formula, system, method, remark, quadrupole coupling C_Q of ¹⁷O [MHz], field-gradient asymmetry η
amorphous InGaZnO₄, "O atom (neighbours Ga at 1.91 Å (which has 5 O), Zn at 2.01 Å (5 O), In at 2.08 Å (4 O); 2.61 Å from the defect) at an O vacancy (charge 0; the missing O was bonded to 2 In, 1 Ga and 1 Zn; nearest metals In at 1.8 Å, Zn at 1.9 Å, Ga at 2.2 Å, In at 2.7 Å and Zn at 3.2 Å)", r2SCAN meta-GGA, such values missed their lab check; a learned potential made the glass, 4.59, 0.59